DFT results

Compound, System, Functional, Remark, "Hf 4f7/2 binding energy (referenced to the vacuum level of the adsorbate-free surface, calibrated to one measured line) [eV]"
"HfO₂(1̄11) (monoclinic, clean surface)", "surface Hf atom (bonded to 6 O, and to O of the adsorbate; 0.9 Å below the adsorbate-free surface's top heavy atom; one of 3 alike) beside reacted dicobalt hexacarbonyl tert-butylacetylene (rearranged), surface concentration Γ = 0.76 nm⁻²", r2SCAN ΔSCF on r2SCAN+rVV10 geometries, "its lab check passed, but had no case like this; its calibration, in a metal, may not carry over; other products may be lower; less sure, as electrons probably drifted into a level that the hole pulls down; less sure for a transition metal in a compound", 21.72
amorphous SiO2 with 4.1 OH per nm², "Hf atom (bonded to 4 O, and to O of the surface) of intact adsorbed Hf(OiPr)4, coverage 0.34 per nm²", r2SCAN ΔSCF on r2SCAN+rVV10 geometries, "its lab check passed, but had no case like this; one small patch, and a learned potential made the glass; the surface is metastable, as it has a lower form; its calibration, in a metal, may not carry over; at best metastable, as a reacted form is lower; less sure for a transition metal in a compound", 21.39